Simulation summary

Formula & Space group & Functional & Result \\
\hline
ordered Ta0.5Nb0.5O2 & I4_1md & DFT (r2SCAN) & electron mass m* in the basal (ab) plane 1.3 m0; electron mass parallel to the c-axis 2.2 m0 \\
CoNaIO6 & P312 & DFT (r2SCAN) & electron mass m* in the basal (ab) plane 13 m0 \\
Rb2HfO2(OH)2 & C2/m & DFT (r2SCAN) & effective electron mass at 30° to the ab-plane normal 0.44 m0; effective mass of electrons at an angle of 17° to [10−1] 0.48 m0; electron effective mass along b 0.50 m0 \\
CsBO2 & R-3c & DFT (r2SCAN) & electron mass m* in the basal (ab) plane 0.61 m0; electron mass parallel to the c-axis 0.44 m0 \\